DFT results

With GGA-PBE, we obtain for GeCSi2O8 [P3] a ρ_calc of 2.642 g/cm³, a nearest-neighbor distance averaged over all atoms of 1.532 Å, a unit cell dimension a of 4.811 Å, a c-axis length of 8.429 Å and an average distance between C and its 4 nearest neighbours of 1.399 Å.
With GGA-PBE, we obtain for Pb6C4SnGe [C2] a ρ_calc of 8.521 g/cm³, a nearest-neighbor distance averaged over all atoms of 2.433 Å, a unit cell dimension a of 5.886 Å, a b-axis length of 16.94 Å, a c-axis length of 5.795 Å and an angle β between the conventional lattice vectors a and c of 90.19 deg.
With GGA-PBEsol, we obtain for HfTi2VO8 [P-1] a ρ_calc of 5.866 g/cm³, a nearest-neighbor distance averaged over all atoms of 1.939 Å, a unit cell dimension a of 4.635 Å, a b-axis length of 5.503 Å, a c-axis length of 5.506 Å and an average distance between Ti and its 6 nearest neighbours of 1.963 Å.
With GGA-PBEsol, we obtain for Sn2GeSi9 [P31m] a ρ_calc of 3.489 g/cm³, a nearest-neighbor distance averaged over all atoms of 2.398 Å, a unit cell dimension a of 6.866 Å, a c-axis length of 6.561 Å, an average distance between Sn and its 4 nearest neighbours of 2.548 Å and an average distance between Ge and its 4 nearest neighbours of 2.371 Å.
Calculations on Al5Ga3N8 [P-4] with GGA-PBE yield a ρ_calc of 4.282 g/cm³, a nearest-neighbor distance averaged over all atoms of 1.916 Å, a unit cell dimension a of 4.455 Å, a c-axis length of 8.913 Å and an average distance between Al and its 4 nearest neighbours of 1.905 Å.
Calculations on Ba2CaPbGe4O12 [I4/mmm] with GGA-PBEsol yield a ρ_calc of 7.257 g/cm³, a nearest-neighbor distance averaged over all atoms of 2.073 Å, a unit cell dimension a of 5.466 Å, a c-axis length of 15.38 Å, an average distance between Ca and its 12 nearest neighbours of 2.671 Å and an average distance between Pb and its 12 nearest neighbours of 2.708 Å.
Calculations on Al3GaP3As [Amm2] with GGA-PBEsol yield a ρ_calc of 3.151 g/cm³, a nearest-neighbor distance averaged over all atoms of 2.375 Å, a unit cell dimension a of 3.902 Å, a b-axis length of 7.802 Å, a c-axis length of 11.03 Å and an average distance between Ga and its 4 nearest neighbours of 2.391 Å.
Calculations on Ge3C [P-4m2] with GGA-PBE yield a ρ_calc of 5.452 g/cm³, a nearest-neighbor distance averaged over all atoms of 2.189 Å, an average distance between Ge and its 4 nearest neighbours of 2.302 Å and an average distance between C and its 4 nearest neighbours of 2.122 Å.
Calculations on In3Ga5Al2Sb10 [Pm] with r²SCAN yield a ρ_calc of 5.297 g/cm³, a nearest-neighbor distance averaged over all atoms of 2.681 Å, a unit cell dimension a of 7.678 Å, a b-axis length of 4.443 Å, a c-axis length of 18.23 Å and an angle β between the conventional lattice vectors a and c of 98.11 deg.
Calculations on Li4TaBiV2O12 [R3] with GGA-PBEsol yield a ρ_calc of 5.835 g/cm³, a nearest-neighbor distance averaged over all atoms of 1.867 Å, a unit cell dimension a of 5.085 Å, a c-axis length of 27.13 Å and an average distance between V and its 6 nearest neighbours of 1.900 Å.
Calculations on pyrochlore La2Ti2O7 [Fd-3m] with GGA-PBEsol yield a ρ_calc of 5.788 g/cm³, a nearest-neighbor distance averaged over all atoms of 2.055 Å, a unit cell dimension a of 10.37 Å and an average distance between Ti and its 6 nearest neighbours of 1.983 Å. In the lab, La2Ti2O7 (monoclinic layered perovskite, P21) shows a density of 5.78 g/cm³ (theoretical density from unit cell).
Calculations on In3Al2GaP3As3 [Cm] with GGA-PBEsol yield a ρ_calc of 4.525 g/cm³, a nearest-neighbor distance averaged over all atoms of 2.469 Å, a unit cell dimension a of 7.051 Å, a b-axis length of 12.21 Å, a c-axis length of 7.099 Å and an angle β between the conventional lattice vectors a and c of 109.3 deg.
Calculations on Ti2SnSiO8 [I-4m2] with GGA-PBEsol yield a ρ_calc of 4.758 g/cm³, a nearest-neighbor distance averaged over all atoms of 1.813 Å, a unit cell dimension a of 6.372 Å, a c-axis length of 6.368 Å and an average distance between Ti and its 4 nearest neighbours of 1.972 Å.
With GGA-PBE, we obtain for Rb3AgAu2C6N6 [P-1] a ρ_calc of 3.083 g/cm³, a nearest-neighbor distance averaged over all atoms of 1.623 Å, a unit cell dimension a of 7.999 Å, a b-axis length of 8.001 Å, a c-axis length of 9.955 Å and an average distance between Au and its 2 nearest neighbours of 1.977 Å.
Calculations on Zn3CdTe4 [P-43m] with LDA yield a ρ_calc of 5.959 g/cm³, a nearest-neighbor distance averaged over all atoms of 2.631 Å, a unit cell dimension a of 6.111 Å, an average distance between Zn and its 4 nearest neighbours of 2.614 Å and an average distance between Cd and its 4 nearest neighbours of 2.748 Å.
With GGA-PBEsol, we obtain for Cd3Hg3Se2STe3 [Cm] a ρ_calc of 6.801 g/cm³, a nearest-neighbor distance averaged over all atoms of 2.635 Å, a unit cell dimension a of 7.676 Å, a b-axis length of 13.30 Å, a c-axis length of 7.669 Å and an angle β between the conventional lattice vectors a and c of 109.5 deg.